DFT results

formula; system; functional; remark; lg(r_net / s⁻¹) per site, competing pathways excluded, T = 150 °C; lg(r_net / s⁻¹) per site, competing pathways excluded, T = 250 °C; lg(r_net / s⁻¹) per site, competing pathways excluded, T = 350 °C
amorphous SiO2 with 4.1 OH per nm²; "reaction O-[C3H9Si]* + Ru(EtCp)2 → O-Ru(EtCp)* + [C3H9Si]EtCp (Ru(EtCp)2 = bis(ethylcyclopentadienyl)ruthenium) at a full inhibitor layer of hexamethyldisilazane (bound by SiMe3(NHSiMe3) + H* → SiC3H9* + SiC3H11N; 2.8 per nm²), 1.45 nm² cell, gas at 10 Pa"; transition-state theory on optB88-vdW//r2SCAN+rVV10; "not checked against measurements; from a constrained structure, not a true saddle; one patch of a glass that a learned potential made; the final products' energy is unknown; the slab has a lower form; with estimated vibrations"; -44.0; -36.3; -30.9